Crystal  Space group  Method  Remark  Energy of mixing from Cs2AcLaS4 and Cs2AcLaSe4 in the P2/m structure [meV/atom]
Cs₂AcLaSe₂S₂  P2/m  rev-vdW-DF2  -  13.58
Cs₂AcLaSe₃S  Pm  B3PW91  doubtful: it includes the strain energy of another functional's geometry  5.354